Simulation summary

When GaSc3O6 (Pna21, No. 33) is calculated with HSE06, the theoretical least direct gap is 5.89 eV and the density is 4.22 g/cm³.
When Pb2BaIF5 (P4/nmm, No. 129) is calculated with r²SCAN+rVV10, the theoretical least direct gap is 3.64 eV.
When antimony telluride (C2/m, No. 12) is calculated with HSE06, the theoretical least direct gap is 0.61 eV.
When LiYF4 (I41/a) is measured, the band gap is 10.48 eV and the density is 3.99 g/cm³ (scheelite). When YLF (I41/a, No. 88) is calculated with PBE0, the theoretical least direct gap is 11.06 eV, the density is 3.97 g/cm³ and the energy above competing phases is -30 meV/atom.
We ran r2SCAN on europium(II) fluoride (Pnma, No. 62) and found that its theoretical least direct gap is 0.95 eV.
When barium thiosilicate (P21/m, No. 11) is calculated with HSE06, the theoretical least direct gap is 4.16 eV.
When Hf2SrBaTe6 (Pmn21, No. 31) is calculated with HSE06, the theoretical least direct gap is 0.27 eV.
As measured, Na2BeF4 (orthorhombic, Pnma) has a density of 2.47 g/cm³ (298 K). When sodium tetrafluoroberyllate (I4/mmm, No. 139) is calculated with r²SCAN0, the theoretical least direct gap is 11.05 eV, the density is 3.22 g/cm³ and the energy above competing phases is 152 meV/atom.